r2SCAN+rVV10 predicts that a Ba$_{3}$As$_{2}$O$_{8}$(01$\bar{1}$2) [R$\bar{3}$m]/SnO$_{2}$(100) [P4$_{2}$/mnm] junction has an ideal work of separation of 1.15 J/m2, a shortest film–substrate distance of 2.10 Å and an interfacial dipole of -2.24 eV.

r2SCAN+rVV10 gives Ir(111) on CaWO4(001) (scheelite structure) (remark: this method failed a lab check: a work of adhesion's change between two substrates) an ideal work of separation of 0.660 J/m2, a work of adhesion W$_{ad}$ (at most 2γ_metal) of 0.655 J/m2 and a wetting angle θ of 141 °.

r2SCAN+rVV10 predicts that a BN(0001) [P6$_{3}$/mmc]/LiNbO$_{2}$(0001) [P6$_{3}$/mmc] junction has an ideal work of separation of 0.404 J/m2, a shortest film–substrate distance of 2.38 Å and an interfacial dipole of -0.217 eV.

r2SCAN+rVV10 predicts that a Cu$_{2}$SiSe$_{3}$(010) [Cc]/MoO$_{3}$(100) [Pnma] junction has an ideal work of separation of 0.647 J/m2, a shortest film–substrate distance of 1.67 Å and an interfacial dipole of -1.53 eV.

r2SCAN+rVV10 gives F-43m CdSe(110) on Fm-3m SnTe(100), fit 2 an ideal work of separation of 0.327 J/m2, a shortest film–substrate distance of 2.98 Å and an interfacial dipole of 0.675 eV.

r2SCAN+rVV10 gives a GaN(100) [F$\bar{4}$3m]/AgLaOS(001) [P4/nmm] junction an ideal work of separation of 2.20 J/m2, a shortest film–substrate distance of 2.17 Å and an interfacial dipole of 0.117 eV.

r2SCAN+rVV10 predicts that a Sn(100) [I4$_{1}$/amd]/AlInP$_{2}$(100) [P$\bar{4}$m2] [zincblende (110)] junction (remark: this method failed a lab check: work of separation) has an ideal work of separation of 0.807 J/m2.

r2SCAN+rVV10 gives a BN(0001) [P6$_{3}$/mmc]/InP(110) [F$\bar{4}$3m] junction an ideal work of separation of 0.256 J/m2, a shortest film–substrate distance of 3.35 Å and an interfacial dipole of -0.301 eV.

r2SCAN+rVV10 gives a BiOBr(001) [P4/nmm]/NdSF(001) [P4/nmm] junction an ideal work of separation of 0.582 J/m2, a shortest film–substrate distance of 3.20 Å and an interfacial dipole of -0.497 eV.

r2SCAN+rVV10 gives a W(110) [Im$\bar{3}$m]/CaSe(100) [Fm$\bar{3}$m] junction, coincidence cell 2 (remark: this method failed a lab check: work of separation) an ideal work of separation of 1.29 J/m2.

r2SCAN+rVV10 gives Pnnm Ti2Se(010) on P63/mmc Mg(0001) an ideal work of separation of 1.54 J/m2, a shortest film–substrate distance of 2.56 Å and a contact potential difference Φ(film) − Φ(substrate) of -0.137 eV.

r2SCAN+rVV10 predicts that a Zr(0001) [P6$_{3}$/mmc]/Sr(0001) [P6$_{3}$/mmc] junction has an ideal work of separation of 1.69 J/m2, a shortest film–substrate distance of 3.23 Å and a contact potential difference Φ(film) − Φ(substrate) of 1.57 eV.

r2SCAN+rVV10 gives a Zr(10$\bar{1}$0) [P6$_{3}$/mmc]/Ag$_{2}$BaSnS$_{4}$(010) [I222] junction (remark: this method failed a lab check: work of separation) an ideal work of separation of 2.88 J/m2.

r2SCAN+rVV10 predicts that Ca(001) on an Al-terminated 211 MAX-type Ti$_{2}$AlC(0001) substrate has an ideal work of separation of 1.35 J/m2, a work of adhesion W$_{ad}$ (at most 2γ_metal) of 1.10 J/m2, a wetting angle θ of 0 ° and an interface spacing of 2.68 Å.

r2SCAN+rVV10 predicts that a PtO$_{2}$(110) [Pnnm]/TaON(11$\bar{1}$) [P2$_{1}$/c] junction has an ideal work of separation of 2.85 J/m2, a shortest film–substrate distance of 1.99 Å and an interfacial dipole of 0.933 eV.

r2SCAN+rVV10 predicts that a Si$_{3}$Ge(112) [P$\bar{4}$m2] [diamond structure (110)]/SiGe(110) [F$\bar{4}$3m] junction has an ideal work of separation of 3.28 J/m2, a shortest film–substrate distance of 2.35 Å and an interfacial dipole of -0.0938 eV.